Computed values

When a surface Ta atom (bonded to 5 N, and to O of the adsorbate; 0.6 Å below the adsorbate-free surface's top heavy atom) beside intact adsorbed iPrOH on adsorbate-free cubic-phase TaN(100) with structural distortion (adsorption density 0.65 nm⁻²) is calculated with RPBE ΔSCF on r2SCAN+rVV10 geometries (remark: its lab check passed, but had no case like this; the thin slab distorts; the surface is metastable, as it has a lower form; the slab is probably too thin, so it may be 0.4 eV off), the tantalum 4f7/2 core-electron binding energy shift (ΔCEBE) from the same level in the substrate is -0.11 eV.